crystal; symmetry; method; result
ScFeSi; Pnma, orthorhombic; DFT-r2SCAN; "density 4.64 g/cm³; energy above competing phases -7 meV/atom; cohesive energy 5.06 eV/atom; states at Fermi level 0.41 per eV per atom"
barium hexafluorohafnate (BaHfF6); Pmma, orthorhombic; r²SCAN+rVV10; "density 6.70 g/cm³; cohesive energy 5.90 eV/atom"
KGeON; Pca2_1, orthorhombic; HSEsol; volume 14.8 Å³ per atom
NbFeCoZn; F-43m, cubic; DFT-r2SCAN; energy of formation -0.06 eV per atom